First-principles data

According to r²SCAN, Zr5Si3Bi (P63/mcm, #193) has a 450 nm reflectance of 47 %, a 550 nm reflectance of 48 %, a 633 nm reflectance of 56 % and a 650 nm reflectance of 56 %.